Simulation summary

When Cd₂HgZnS₄ [Cm] is calculated with HSE (remark: without LO-TO splitting), the highest zone-center phonon frequency is 311 cm⁻¹.